| compound | space group | theory | result |
|---|---|---|---|
| LiAcPuO5 | C2/c | r²SCAN | m*$_h$,b 33 m₀ |
| Na3Nd2HoSe6 | C2/m | r2SCAN+rVV10 | hole effective mass at 5 degrees from the direction perpendicular to the ab plane 1.1 m₀; effective hole mass at right angles to that direction 1.0 m₀ |
| RhF$_3$ | R-3c, rhombohedral | r²SCAN | effective mass of holes in the a–b plane 3.7 m₀; m$_h$* along c 3.2 m₀ |
| KSc(SeO3)2 | Pnma | r²SCAN | hole eff. mass (a direction) 1.2 m₀; m$_h$* along c 2.3 m₀; m*$_h$,b 5.9 m₀ |
| YTl$_3$Cl$_6$ | C2, monoclinic | r2SCAN+rVV10 | effective hole mass along a direction 18° from the a axis 1.9 m₀; m*$_h$,b 2.4 m₀; hole effective mass at 18 degrees from the direction perpendicular to the ab plane 5.8 m₀ |
| Ag$_2$K$_3$RbSb$_2$ | Pm, monoclinic | r2SCAN+rVV10 | hole effective mass at 3 degrees from the direction perpendicular to the ab plane 2.1 m₀; m*$_h$,b 2.3 m₀; effective hole mass along a direction 3° from the a axis 3.2 m₀ |
| AcLi$_2$NaAs$_2$ | P-3m1, trigonal | r²SCAN | effective mass of holes in the a–b plane 1.3 m₀; m$_h$* along c 0.24 m₀ |
| Bi$_2$Ba$_2$O$_2$Te$_3$ | C2/m, monoclinic | r2SCAN+rVV10 | m$_h$* (⊥ bc plane) 0.25 m₀; m*$_h$,b 0.29 m₀; m$_h$* along c 1.4 m₀ |
| PbC$_2$O$_4$·2H$_2$O | Pnma, orthorhombic | r2SCAN+rVV10 | m*$_h$,b 1.1 m₀; m$_h$* along c 3.1 m₀; hole eff. mass (a direction) 8.5 m₀ |
| IrNa$_2$H$_7$ | C2/c, monoclinic | r2SCAN+rVV10 | effective mass of holes at 9° to the c-axis 1.0 m₀; hole mass 9° off the bc-plane normal 2.4 m₀; m*$_h$,b 5.0 m₀ |
| CsNa2PS4 | I-42m | r2SCAN+rVV10 | effective mass of holes in the a–b plane 2.8 m₀; m$_h$* along c 3.0 m₀ |
| MoY$_2$Ba$_3$O$_9$ | Immm, orthorhombic | r²SCAN | m*$_h$,b 0.27 m₀ |
| ZrCaGeO$_5$ | C2/c, monoclinic | r²SCAN | m$_h$* along c 0.47 m₀; m$_h$* (⊥ bc plane) 27 m₀; m*$_h$,b 36 m₀ |
| Mn$_2$MgO$_4$ | Cm, monoclinic | r2SCAN+U | m*$_h$,b 1.4 m₀; hole effective mass at 18 degrees from the direction perpendicular to the ab plane 1.9 m₀ |
| LuBaLiS$_3$ | Cmcm, orthorhombic | r²SCAN | m$_h$* along c 0.44 m₀; hole eff. mass (a direction) 1.2 m₀; m*$_h$,b 1.6 m₀ |
| C6H12N2O8S2 | P-1 | r2SCAN+rVV10 | effective hole mass along a direction 3° from the a axis 5.1 m₀; hole effective mass at 15° from the b axis 50 m₀ |